[LDA] rock salt NSc: density of states N(E) averaged over approximately EF ± 0.2 eV = 0.035 states/eV per atom, VRH shear modulus G = 172.2 GPa, Hill Young's modulus EH = 409.9 GPa, stiffness matrix element C11 = 445.9 GPa, stiffness matrix element C12 = 108.0 GPa, stiffness matrix element C44 = 174.4 GPa
[AM05] Fe3MnNi4 (space group P2/m), +0.75% equibiaxial strain in (001): density of states N(E) averaged over approximately EF ± 0.2 eV = 0.960 states/eV per atom, spin polarization P close to the Fermi level = 10.47 %, maximum spin magnetic moment on a single atom = 2.487 Bohr magnetons
[LDA] ISbW (space group P-6m2): density of states N(E) averaged over approximately EF ± 0.2 eV = 0.862 states/eV per atom
[MS2] CsCl-type MnRh: density of states N(E) averaged over approximately EF ± 0.2 eV = 0.692 states/eV per atom, average band velocity magnitude at EF = 4.439 10⁵ m/s, spin polarization P close to the Fermi level = 77.77 %, maximum spin magnetic moment on a single atom = 3.521 Bohr magnetons [experimental value: MnRh (tetragonal CuAu (L1_0) type, P4/mmm): ordered moment = 2.3 μB (for Mn, 77 K, neutron diffraction)]
[GGA-PBEsol] CoPd3Ge2 (space group Amm2): density of states N(E) averaged over approximately EF ± 0.2 eV = 0.916 states/eV per atom, spin polarization P close to the Fermi level = -51.52 %, maximum spin magnetic moment on a single atom = 1.444 Bohr magnetons
[GGA-PBE] Lu (space group P63/mmc), at 2 GPa: density of states N(E) averaged over approximately EF ± 0.2 eV = 1.589 states/eV per atom
[GGA-PBEsol] Sn2Si3CGe4 (space group R3m), +1.5% biaxial strain in the (0001) plane: density of states N(E) averaged over approximately EF ± 0.2 eV = 0.096 states/eV per atom, E_strain = 4.916 meV per atom, mean biaxial stress (tension positive) = 2.385 GPa
[SCAN] BaMgAsCl (space group P4/nmm): density of states N(E) averaged over approximately EF ± 0.2 eV = 0.107 states/eV per atom
[GGA-PBEsol] PdPb2 (space group I4/mcm), at 2 GPa: density of states N(E) averaged over approximately EF ± 0.2 eV = 0.478 states/eV per atom, Tm = 871.0 K [experimental value: PdPb2 (I4/mcm) at ambient pressure: melting point = 454 °C, or 727 K]
[GGA-PBEsol] CuPt (space group Cmmm) (remark: doubtful): density of states N(E) averaged over approximately EF ± 0.2 eV = 0.476 states/eV per atom
[GGA-PBE] Ge2IrPt (space group Pmc21), -2.4% equibiaxial strain in (010): density of states N(E) averaged over approximately EF ± 0.2 eV = 0.160 states/eV per atom, E_strain = 17.39 meV per atom, mean biaxial stress (tension positive) = -7.175 GPa
[PW91] C3CrMoTa (space group P3m1): density of states N(E) averaged over approximately EF ± 0.2 eV = 0.454 states/eV per atom, spin polarization P close to the Fermi level = 1.47 %, maximum spin magnetic moment on a single atom = 1.959 Bohr magnetons